Computed values

| crystal | system | theory | remark | result |
|---|---|---|---|---|
| an N vacancy near the interface of pseudomorphic Al0.25Ga0.75N on GaN(0001) | 3.5 Å into the Al0.25Ga0.75N from interface 1, the Ga face, (0001), of GaN against Al0.25Ga0.75N, at a site bonded to 1 Al + 3 Ga | HSE06 | one site in one model; a metastable level; this method missed its lab check; includes rebonding | vertical level above valence band of GaN (charge +3 to +2) 1.71 eV; relaxation energy after the vertical transition (charge +3 to +2) 0.99 eV; vertical level above valence band of GaN (charge +2 to +3) -0.25 eV; relaxation energy after the vertical transition (charge +2 to +3) 0.97 eV; mass-weighted displacement ΔQ between the charge states (+3/+2) 4.0 amu^½ Å |
| N vacancy in the near-interface region of Si3N4 on polar-face GaN | 5.3 Å into the amorphous Si3N4 from interface 2, the N face, (000-1), of GaN against Si3N4, at a site bonded to 3 Si | HSE06 | one site in one model; the glass itself may hold the carrier; this method missed its lab check | vertical level above valence band of GaN (charge 0 to -1) 3.51 eV; relaxation energy after the vertical transition (charge 0 to -1) 0.90 eV; vertical level above valence band of GaN (charge -1 to 0) 1.81 eV; relaxation energy after the vertical transition (charge -1 to 0) 0.80 eV; mass-weighted displacement ΔQ between the charge states (0/-1) 1.8 amu^½ Å |
| H interstitial near where Al2O3 meets the (0001) face of GaN | 0.8 Å into the GaN from interface 2, the N face, (000-1), of GaN against Al2O3, bonded to 1 N at charge +1, bonded to 3 Al at charge -1 | HSE06 | one site in one model; one charge is only metastable; the H stays a proton, with its electrons on the stack's own atoms; this method missed its lab check; includes rebonding | vertical level above valence band of GaN (charge 0 to +1) 2.52 eV; relaxation energy after the vertical transition (charge 0 to +1) 2.03 eV; mass-weighted displacement ΔQ between the charge states (+1/0) 6.0 amu^½ Å |
| N vacancy in the near-interface region of SiO2 on polar-face GaN | 3.9 Å into the GaN from interface 1, the Ga face, (0001), of GaN against SiO2, at a site bonded to 4 Ga | HSE06 | one site in one model; this method missed its lab check | vertical level above valence band of GaN (charge +1 to 0) 3.53 eV; relaxation energy after the vertical transition (charge +1 to 0) 0.64 eV; vertical level above valence band of GaN (charge 0 to +1) 2.12 eV; relaxation energy after the vertical transition (charge 0 to +1) 0.77 eV; mass-weighted displacement ΔQ between the charge states (+1/0) 3.2 amu^½ Å |